Calculated properties

MoPd$_3$ (space group I4/mmm, #139) by LDA+SOC -> density of states within about 0.2 eV of the Fermi level 0.759 states/eV per atom
RbNa2SbO4 (space group I-42m), +1% biaxial strain in the (001) plane by r2SCAN+D3(BJ) -> volume 16.7 Å³ per atom